First-principles data

interstitial C near the a-Al2O3/a-InGaZn4O7 interface, 1.3 Å into the amorphous Al2O3 from interface 2, bonded to 2 O + 1 Zn at charge +2, bonded to 1 Al + 1 In + 2 O at charge 0
functional: HISS
remark: one site in one model; includes a wider rearrangement of the stack; not converged with the cell's size; its depth differs with its charge; the same calculation in HSE06 missed its lab check
transition level above valence band of amorphous InGaZn4O7 (+2/0): 3.34 eV

N substituting for O, with H added, near the a-HfO2/a-InGaZn4O7 interface, 6.7 Å into the amorphous InGaZn4O7 from interface 1
functional: TASK
remark: one site in one model; the glass itself may hold the carrier; the passivant doesn't stay bonded at the defect; includes a wider rearrangement of the stack; an unsure charge correction; its depth differs with its charge; the same calculation in HSE06 missed its lab check
transition level above valence band of amorphous InGaZn4O7 (+6/0): 0.80 eV